DFT results

Formula & Symmetry & Case & Functional & Remark & Result \\
\hline
added sulfur atom in amorphous Ta$_{36}$Si$_{14}$N$_{50}$ & - & in one cell, at the most stable site, with nearby atoms Ta 2.42, Ta 2.44, Ta 2.47, Ta 2.51, N 2.72, N 2.75, Si 2.76 Å away & r2SCAN meta-GGA & a most stable site has a host atom moved to another place, and a lower one may have been missed; a learned potential made the glass & wavenumber of the lowest of three localised sulfur modes in a rigid host 311 cm-1; second-highest of the three vibrational frequencies of S in the frozen host 365 cm-1; highest of the three S vibrational frequencies with host atoms fixed 454 cm-1 \\
clean Ge(001)-(2×1) & - & reaction NH3(g) → NH2* + H* (dissociative adsorption; NH2 goes to the Ge atom and H to the Sn atom) at neighbouring atoms of two dimers in one row (bare Ge and bare Sn), surface cell area 2.56 nm² & transition-state theory on RPBE//r2SCAN+rVV10 & r2SCAN+rVV10 missed its lab check on barriers & lg(r/s⁻¹) per free surface site, gas → TS, 1 Torr, 300 °C -5.6; lg(r/s⁻¹) per free surface site, gas → TS, 1 Torr, 400 °C -4.4; lg(r/s⁻¹) per free surface site, gas → TS, 1 Torr, 500 °C -3.6; log10(k/s⁻¹) from the adsorbed state at 300 °C 0.2; log10(k/s⁻¹) from the adsorbed state at 400 °C 2.0; log10(k/s⁻¹) from the adsorbed state at 500 °C 3.3 \\
the product complex of the gas-phase ligand exchange Hf(N(CH3)2)4 + AlI3 → Hf(N(CH3)2)3I + Al(N(CH3)2)I2 & - & singlet & PW6B95-D3(BJ)//ωB97X-D3(BJ) & not checked against measurements & relative enthalpy ΔH at 298 K (isolated reactants taken as zero) -274.4 kJ mol⁻¹ \\
Al$_3$Ti & I4/mmm & suspended (001)-oriented film, 3.21 nm in thickness,, Al3Ti-type (D022), 15 atomic planes, Al-terminated top and bottom, 300 K, transport direction [110] & PBEsol on rescaled r2SCAN geometries & not checked against measurements & width-normalized ballistic conductance at ΔE$_F$ = -0.2 eV 18.6 G₀/nm; width-normalized ballistic conductance at ΔE$_F$ = -0.1 eV 16.8 G₀/nm; width-normalized ballistic conductance at ΔE$_F$ = +0.1 eV 15.1 G₀/nm; width-normalized ballistic conductance at ΔE$_F$ = +0.2 eV 14.4 G₀/nm \\